Computed values

Within DFT (PBE), Ge2BiSbTe5 in P1 is found to have a calculated band gap of 0.16 eV.